compound, case, method, remark, result
"Si(100)-(2×1), with one NH2 and one H on each dimer, and every NH2 on the same side of the row", "etch step (*Si)2(*SiH)Si(NH2) + HF(g) → (*Si)(*SiH)SiF(NH2) + *SiH (HF breaking the Si-Si back bond), 1.18 nm² cell", transition-state theory on HSE06-D3(BJ)//r2SCAN+rVV10 with a ωB97M-V cluster correction, r2SCAN+rVV10 missed its lab check on barriers, "log10 of the rate of crossing the barrier in s⁻¹ (from the gas at 1 Torr, per free site, 250 °C) -7.9; log10 of the rate of crossing the barrier in s⁻¹ (from the gas at 1 Torr, per free site, 600 °C) -3.4; log10 of the rate constant of crossing the barrier in s⁻¹ (from the adsorbed state, 25 °C) -16.9; log10 of the rate constant of crossing the barrier in s⁻¹ (from the adsorbed state, 250 °C) -3.9; log10 of the rate constant of crossing the barrier in s⁻¹ (from the adsorbed state, 600 °C) 3.1"
amorphous SiO2 with 4.1 OH per nm², "etch step (*O)3SiF + CF2(g) → (*O)2SiF-CF2-*O (CF2 inserting into the Si-O back bond), at a site with one Si that starts bonded to F at 1.56, O at 1.61, O at 1.62 and O at 1.63 Å, whose 1.61 Å bond breaks, 1.45 nm² cell", transition-state theory on HSE06-D3(BJ)//r2SCAN+rVV10, "r2SCAN+rVV10 missed its lab check on barriers; one patch of a glass that a learned potential made; one site of one small amorphous model; the surface is metastable, as it has a lower form", "log10 of the rate of crossing the barrier in s⁻¹ (from the gas at 1 Torr, per free site, 25 °C) -4.4; log10 of the rate of crossing the barrier in s⁻¹ (from the gas at 1 Torr, per free site, 250 °C) -2.3; log10 of the rate of crossing the barrier in s⁻¹ (from the gas at 1 Torr, per free site, 600 °C) -1.0; log10 of the rate constant of crossing the barrier in s⁻¹ (from the adsorbed state, 25 °C) 0.8; log10 of the rate constant of crossing the barrier in s⁻¹ (from the adsorbed state, 250 °C) 5.1; log10 of the rate constant of crossing the barrier in s⁻¹ (from the adsorbed state, 600 °C) 7.4"